DFT results

ilmenite (ferrous titanate) by optB88-vdW -> m_spin(Fe) 3.35 Bohr magnetons [experiment: ordered moment 4 μB (for Fe, approximate, neutron diffraction)]